Simulation summary

According to r2SCAN+SOC, the neutral Sr vacancy (5-fold site) in BiGa₅Sr₅ (space group P6̄m2) (relative to the pure elements, supercell of 33 atoms) (remark: doubtful: it includes the strain energy of another functional's geometry) has a defect formation energy of 1.46 eV.

At the PBEsol level, the neutral Al vacancy (site 1 of 2) in Al₂Ga₃In₃P₈ (space group Pmm2) (relative to the pure elements, supercell of 64 atoms) shows a defect formation energy of 4.77 eV.

At the LDA level, the neutral Ge vacancy (site 3 of 7) in SnGe₁₃ (space group Imm2) (tin-rich, 28 atoms/cell) (remark: doubtful: it includes the strain energy of another functional's geometry) shows a defect formation energy of 1.81 eV.

At the PET-OMat-S (machine-learned potential) level, a neutral native Cr interstitial in Cr₄InAuS₈ (space group F4̄3m) (relative to the pure elements, supercell of 28 atoms) shows a defect formation energy of 1.77 eV.

At the r²SCAN level, the neutral Y vacancy (site 2 of 3) in Au₄RhY₅ (space group P4/mmm) (relative to the pure elements, supercell of 40 atoms) (remark: doubtful) shows a defect formation energy of 2.39 eV.

According to PBEsol, the neutral La vacancy (7-fold site) in Pt₃La₃Ge (space group P1̄) (relative to the pure elements, supercell of 28 atoms) has a defect formation energy of 3.36 eV.

According to PBEsol, a neutral Hf-on-Mg antisite (13-fold site) in Mg2Hf2Pt3 (space group R3m) (28-atom cell, from the pure elements) has a defect formation energy of 0.69 eV.

At the PBEsol level, the neutral Cu vacancy in CuRh₃Sc₄ (space group P4/mmm) (relative to the pure elements, supercell of 32 atoms) (remark: doubtful) shows a defect formation energy of 1.18 eV.